Calculated properties

## glassy InGaZnO4, O atom (neighbours Zn at 1.95 Å (which has 5 O), Zn at 2.00 Å (4 O), In at 2.05 Å (6 O); 3.69 Å from the defect) at an O vacancy holding one H (charge -1; as H on metal; the missing O was bonded to 1 In and 2 Zn; nearest metals Zn at 1.9 Å, In at 2.2 Å, Zn at 2.4 Å, Ga at 3.0 Å and Zn at 3.5 Å)
HSE06 on r²SCAN geometries results
remark: such values missed their lab check; a learned potential made the glass; metals trap two of the electrons, and in HSE06 such forms are almost never as stable as charge +1
¹⁷O QCC (C_Q): 4.67 MHz
EFG tensor asymmetry: 0.46

## amorphous oxide with a metal composition of In:Ga:Zn = 1:3:6, O atom (bonded to 2 Ga; 3.88 Å from the defect) at an O vacancy (charge 0; the missing O was bonded to 2 Ga and 1 Zn; nearest metals Ga at 1.3 Å, Ga at 1.7 Å, Zn at 2.3 Å, Ga at 3.1 Å and Zn at 3.1 Å)
HSE06 on r²SCAN geometries results
remark: such values missed their lab check; a learned potential made the glass; the sign means little, as η is near 1
¹⁷O QCC (C_Q): -5.44 MHz

## amorphous oxide with a metal composition of In:Ga:Zn = 4:1:1, O atom (bonded to 2 In and 1 Ga at 1.83 to 2.17 Å), pristine structure from quench run 4
LAK on r²SCAN geometries results
remark: such values missed their lab check; a learned potential made the glass
¹⁷O QCC (C_Q): 4.46 MHz